Calculated properties

formula & symmetry & functional & remark & E_f [eV atom⁻¹] & experimental value \\
\hline
trigonal WSn2S5Se & P3m1 & r²SCAN & doubtful: it includes the strain energy of another functional's geometry & -0.43 & - \\
RhCoP & P4/nmm & LDA & - & -0.75 & - \\
cubic AlLiRb2Cl6 & Fm-3m & GGA-PBEsol & - & -1.85 & - \\
cubic ordered ScGa0.5Al0.5 & Fm-3m & LDA & - & -0.56 & - \\
RbAuSeS2 & C2/c & GGA-PBEsol & - & -0.46 & - \\
trigonal SnCa2Se3 & P-3m1 & r²SCAN & - & -1.65 & - \\
monoclinic V2Ca3O8 & C2/m & HSE & - & -2.92 & V2Ca3O8 (R3c): formation enthalpy = -3782.5 kJ/mol (298 K) \\
cubic Cu4PdZn3 & Im-3m & r²SCAN & - & -0.14 & - \\